r2SCAN run on Ru1 Sc2 Sn1 (P4/mmm), (110) surface, 4.5 Å thick layer finished: density of states within about 0.2 eV of the Fermi level = 0.687 states/eV per atom
r2SCAN run on Cr1 Ga6 La2 (Fm-3m), (110) surface, 12.6 Å thick layer (remark: not the ground state) finished: density of states within about 0.2 eV of the Fermi level = 0.434 states/eV per atom, spin polarisation near the Fermi level = 8.14 %, largest spin moment on one atom = 3.769 μB